Calculated properties

compound  space group  system  theory  result
Co-Cu compound Co2Cu5  Immm  (100) face, 3.7 Å slab  DFT (LDA)  D(E) averaged from about 0.2 eV below to about 0.2 eV above E_F 1.136 states/eV per atom; largest local magnetic moment (spin contribution) 1.814 μ_B
La-Hf-Sc compound La6HfSc2  Immm  -  LAK  D(E) averaged from about 0.4 eV below to about 0.4 eV above E_F 1.403 states/eV per atom
Mo4AlGeC2  P-6m2  -  r²SCAN-L  D(E) averaged from about 0.4 eV below to about 0.4 eV above E_F 0.612 states/eV per atom
Nb5B2P  I4/mcm  -  DFT (r2SCAN)  E_form -0.9 eV per atom